First-principles data

VRuO4 (Cmmm) (cell parameters taken from TaRuO4) was studied in PBEsol+SOC, where its N(E) within ~0.2 eV of E_F equals 0.899 states/eV per atom, its maximum spin magnetic moment on a single atom equals 0.564 μ_B and its largest single-atom μ_orb (magnitude) equals 0.057 μ_B.
Within DFT (r2SCAN), HgZn3S2Se2 (Amm2) is found to have an electron effective mass of 0.12 mₑ.
YNiSi2 (Amm2) was studied in hybrid DFT (HSE06), where its N(E) within ~0.2 eV of E_F equals 0.345 states/eV per atom and its average Fermi velocity equals 4.662 10⁵ m/s.
Within r2SCAN+rVV10, FeAuF6 (R-3) is found to have a V/N of 12.8 Å^3/atom.